DFT results

| Formula | Case | Method | Remark | Longitudinal sound speed along c at open circuit [km/s] |
|---|---|---|---|---|
| Ca/Ta co-substituted wurtzite GaN with cation-site fractions of 33.3% Ca and 16.7% Ta | stress-free, one quasi-random Ga24Ca16Ta8N48 cell | LDA | not checked against measurements | 5.16 |